Compound; Space group; Theory; Result
WGe; P4/mmm, no. 123; r2SCAN meta-GGA; net magnetization 0.00 Bohr magnetons per atom
Ba2LaIn4B4N4; Fmm2, no. 42; r2SCAN meta-GGA; net magnetization 0.00 Bohr magnetons per atom
α-lithium gallium oxide; -; DD-r2SCANH with spin-orbit coupling; DD-r²SCANH E_g(min. direct) − E_g(fundamental) 0.20 eV
Cu3Ni16O19; R3; r2SCAN+U; volume 9.2 A^3/atom